Computed values

1. pyridine adsorbed on Si(100)-(2×1), with one OH and one H on each dimer, and every OH on the same side of the row, coverage 0.85 per nm², intact: r2SCAN+rVV10 energy cost of deforming the surface to its adsorbed geometry 0.19 eV, adsorbate contribution to the deformation energy 0.01 eV, interaction energy (E_int) of the distorted fragments, adsorbate and surface -0.90 eV, nonlocal dispersion component of E_ads -0.24 eV
2. Ta(NMe2)5 adsorbed on hydroxylated bixbyite Y2O3(111), with 3.1 bridging OH per nm², coverage 0.52 per nm², intact: r2SCAN+rVV10 energy cost of deforming the surface to its adsorbed geometry 0.65 eV, adsorbate contribution to the deformation energy 1.59 eV, interaction energy (E_int) of the distorted fragments, adsorbate and surface -3.45 eV, nonlocal dispersion component of E_ads -0.94 eV
3. NH2 adsorbed on amorphous SiO2 with 4.1 F per nm², coverage 0.69 per nm², intact: r2SCAN+rVV10 (remark: one small patch, and a learned potential made the glass; the surface is metastable, as it has a lower form) energy cost of deforming the surface to its adsorbed geometry 0.98 eV, adsorbate contribution to the deformation energy 0.07 eV, interaction energy (E_int) of the distorted fragments, adsorbate and surface -1.48 eV, nonlocal dispersion component of E_ads -0.10 eV, change in zero-point energy upon adsorption 0.14 eV, maximum harmonic frequency of the adsorbate 3576 cm⁻¹
4. GaCl3/(2×2)-O/Ru(0001) with a quarter monolayer of hcp-site O, coverage 0.99 per nm², intact: r2SCAN+rVV10 (remark: at best metastable, as a reacted form is lower in r2SCAN+rVV10) energy cost of deforming the surface to its adsorbed geometry 0.18 eV, adsorbate contribution to the deformation energy 0.59 eV, interaction energy (E_int) of the distorted fragments, adsorbate and surface -2.88 eV, nonlocal dispersion component of E_ads -0.50 eV, change in zero-point energy upon adsorption 0.02 eV, maximum harmonic frequency of the adsorbate 444 cm⁻¹
5. EtCOOH adsorbed on Mo(110), with half a layer of O in threefold hollows (2×1), coverage 0.89 per nm², intact: r2SCAN+rVV10 energy cost of deforming the surface to its adsorbed geometry 0.15 eV, adsorbate contribution to the deformation energy 0.38 eV, interaction energy (E_int) of the distorted fragments, adsorbate and surface -2.07 eV, nonlocal dispersion component of E_ads -0.43 eV
6. HfF4 on hydroxylated α-Al2O3(0001) with 15.3 bridging OH per nm², coverage 0.73 per nm², intact: r2SCAN+rVV10 energy cost of deforming the surface to its adsorbed geometry 1.07 eV, adsorbate contribution to the deformation energy 1.68 eV, interaction energy (E_int) of the distorted fragments, adsorbate and surface -5.25 eV, nonlocal dispersion component of E_ads -0.38 eV, change in zero-point energy upon adsorption 0.04 eV, maximum harmonic frequency of the adsorbate 645 cm⁻¹
7. H2S on hydroxylated rutile SnO2(110) (4.7 terminal OH, 4.7 bridging OH per nm²), coverage 0.78 per nm², intact: r2SCAN+rVV10 energy cost of deforming the surface to its adsorbed geometry 0.09 eV, adsorbate contribution to the deformation energy 0.00 eV, interaction energy (E_int) of the distorted fragments, adsorbate and surface -0.46 eV, nonlocal dispersion component of E_ads -0.14 eV, change in zero-point energy upon adsorption 0.06 eV, maximum harmonic frequency of the adsorbate 2674 cm⁻¹
8. SiCl4 adsorbate on hexagonal La2O3(0001) bearing 10.0 OH per nm² from hydroxylation, coverage 0.83 per nm², intact: r2SCAN+rVV10 (remark: one of several forms of this termination; the surface is metastable, as it has a lower form; at best metastable, as a reacted form is lower in r2SCAN+rVV10; a bond of the surface opens) energy cost of deforming the surface to its adsorbed geometry 2.35 eV, adsorbate contribution to the deformation energy 3.78 eV, interaction energy (E_int) of the distorted fragments, adsorbate and surface -8.70 eV, nonlocal dispersion component of E_ads -0.53 eV, change in zero-point energy upon adsorption 0.02 eV, maximum harmonic frequency of the adsorbate 953 cm⁻¹
9. BuPO3H2 adsorbed on TiN(111), with a full layer of O in the places of the next N, coverage 0.68 per nm², intact: r2SCAN+rVV10 (remark: an idealized termination; at best metastable, as a reacted form is lower in r2SCAN+rVV10; a bond of the surface opens) energy cost of deforming the surface to its adsorbed geometry 1.60 eV, adsorbate contribution to the deformation energy 0.74 eV, interaction energy (E_int) of the distorted fragments, adsorbate and surface -4.38 eV, nonlocal dispersion component of E_ads -0.42 eV
10. atomic O adsorbed on amorphous Si3N4 with 4.3 NH2 and 4.3 NH per nm², coverage 0.86 per nm²: r2SCAN+rVV10 (remark: one small patch, and a learned potential made the glass; the surface is metastable, as it has a lower form; a bond of the surface opens) energy cost of deforming the surface to its adsorbed geometry 2.57 eV, interaction energy (E_int) of the distorted fragments, adsorbate and surface -6.05 eV, nonlocal dispersion component of E_ads -0.07 eV, change in zero-point energy upon adsorption 0.10 eV, maximum harmonic frequency of the adsorbate 929 cm⁻¹
11. atomic Br adsorbed on Si0.5Ge0.5(100)-(2×1), with one H on each dimer atom, coverage 0.82 per nm²: r2SCAN+rVV10 (remark: one random arrangement of the alloy; a bond of the surface opens) energy cost of deforming the surface to its adsorbed geometry 2.37 eV, interaction energy (E_int) of the distorted fragments, adsorbate and surface -4.07 eV, nonlocal dispersion component of E_ads -0.15 eV, change in zero-point energy upon adsorption 0.02 eV, maximum harmonic frequency of the adsorbate 427 cm⁻¹
12. GaEt3 adsorbed on bare Cu(111), coverage 1.14 per nm², intact: r2SCAN+rVV10 energy cost of deforming the surface to its adsorbed geometry 0.03 eV, adsorbate contribution to the deformation energy 0.54 eV, interaction energy (E_int) of the distorted fragments, adsorbate and surface -1.84 eV, nonlocal dispersion component of E_ads -0.76 eV
13. GaEt3 adsorbed on a free monolayer of WSe2, coverage 0.66 per nm², intact: r2SCAN+rVV10 energy cost of deforming the surface to its adsorbed geometry 0.00 eV, adsorbate contribution to the deformation energy 0.02 eV, interaction energy (E_int) of the distorted fragments, adsorbate and surface -0.74 eV, nonlocal dispersion component of E_ads -0.51 eV
14. benzaldehyde adsorbed on bare α-MoO3(010), coverage 0.77 per nm², intact: r2SCAN+rVV10 energy cost of deforming the surface to its adsorbed geometry 0.07 eV, adsorbate contribution to the deformation energy 0.02 eV, interaction energy (E_int) of the distorted fragments, adsorbate and surface -0.62 eV, nonlocal dispersion component of E_ads -0.28 eV
15. adsorbed SiH4 on an unsupported WS2 monolayer, coverage 0.72 per nm², intact: r2SCAN+rVV10 energy cost of deforming the surface to its adsorbed geometry 0.00 eV, adsorbate contribution to the deformation energy 0.00 eV, interaction energy (E_int) of the distorted fragments, adsorbate and surface -0.18 eV, nonlocal dispersion component of E_ads -0.13 eV, change in zero-point energy upon adsorption 0.03 eV, maximum harmonic frequency of the adsorbate 2231 cm⁻¹
16. AlCl3/Ge(100)-(2×1) with OH and H on opposite ends of each dimer and every OH on the same side of the row, coverage 0.78 per nm², intact: r2SCAN+rVV10 energy cost of deforming the surface to its adsorbed geometry 0.36 eV, adsorbate contribution to the deformation energy 0.57 eV, interaction energy (E_int) of the distorted fragments, adsorbate and surface -3.30 eV, nonlocal dispersion component of E_ads -0.34 eV, change in zero-point energy upon adsorption 0.03 eV, maximum harmonic frequency of the adsorbate 658 cm⁻¹
17. hexafluorobutadiene adsorbed on fluorinated monoclinic HfO2(-111), with 18.3 F per nm², coverage 0.76 per nm², intact: r2SCAN+rVV10 (remark: the surface is metastable, as it has a lower form) energy cost of deforming the surface to its adsorbed geometry 0.10 eV, adsorbate contribution to the deformation energy 0.03 eV, interaction energy (E_int) of the distorted fragments, adsorbate and surface -0.78 eV, nonlocal dispersion component of E_ads -0.41 eV
18. NH2 adsorbed on chlorinated rutile TiO2(110), with 2.6 terminal Cl and 2.6 bridging Cl per nm², coverage 0.87 per nm², intact: r2SCAN+rVV10 energy cost of deforming the surface to its adsorbed geometry 0.34 eV, adsorbate contribution to the deformation energy 0.05 eV, interaction energy (E_int) of the distorted fragments, adsorbate and surface -1.93 eV, nonlocal dispersion component of E_ads -0.20 eV, change in zero-point energy upon adsorption 0.15 eV, maximum harmonic frequency of the adsorbate 3553 cm⁻¹
19. Ti(OiPr)4 adsorbed on a free monolayer of h-BN, coverage 0.74 per nm², intact: r2SCAN+rVV10 energy cost of deforming the surface to its adsorbed geometry 0.01 eV, adsorbate contribution to the deformation energy 0.03 eV, interaction energy (E_int) of the distorted fragments, adsorbate and surface -0.91 eV, nonlocal dispersion component of E_ads -0.64 eV
20. GeH4 adsorbed on a freestanding MoS2 monolayer with one S vacancy per 16 top-layer S sites, coverage 0.72 per nm², intact: r2SCAN+rVV10 energy cost of deforming the surface to its adsorbed geometry 0.00 eV, adsorbate contribution to the deformation energy 0.00 eV, interaction energy (E_int) of the distorted fragments, adsorbate and surface -0.22 eV, nonlocal dispersion component of E_ads -0.16 eV, change in zero-point energy upon adsorption 0.01 eV, maximum harmonic frequency of the adsorbate 2169 cm⁻¹
21. SiH2Cl2 on clean Al(111), coverage 0.91 per nm², intact: r2SCAN+rVV10 (remark: partly dissociated, with a bond stretched by over 18%; at best metastable, as a reacted form is lower in r2SCAN+rVV10) energy cost of deforming the surface to its adsorbed geometry 0.18 eV, adsorbate contribution to the deformation energy 3.80 eV, interaction energy (E_int) of the distorted fragments, adsorbate and surface -4.69 eV, nonlocal dispersion component of E_ads -0.30 eV, change in zero-point energy upon adsorption -0.03 eV, maximum harmonic frequency of the adsorbate 2193 cm⁻¹
22. SF6 on clean Pt(111), coverage 0.94 per nm², intact: r2SCAN+rVV10 energy cost of deforming the surface to its adsorbed geometry 0.00 eV, adsorbate contribution to the deformation energy 0.00 eV, interaction energy (E_int) of the distorted fragments, adsorbate and surface -0.32 eV, nonlocal dispersion component of E_ads -0.26 eV
23. Ta(NtBu)(NEt2)3 adsorbed on 4H-SiC(0001), with one OH on each top Si atom, coverage 0.56 per nm², intact: r2SCAN+rVV10 (remark: an idealized termination) energy cost of deforming the surface to its adsorbed geometry 0.02 eV, adsorbate contribution to the deformation energy 0.05 eV, interaction energy (E_int) of the distorted fragments, adsorbate and surface -1.04 eV, nonlocal dispersion component of E_ads -0.81 eV
24. MoF6 adsorbed on Ir(111)-(2×2)-O with 0.25 ML O in fcc hollows, coverage 0.98 per nm², intact: r2SCAN+rVV10 (remark: partly dissociated, with a bond stretched by over 18%; a bond of the surface opens) energy cost of deforming the surface to its adsorbed geometry 1.99 eV, adsorbate contribution to the deformation energy 5.21 eV, interaction energy (E_int) of the distorted fragments, adsorbate and surface -8.49 eV, nonlocal dispersion component of E_ads -0.47 eV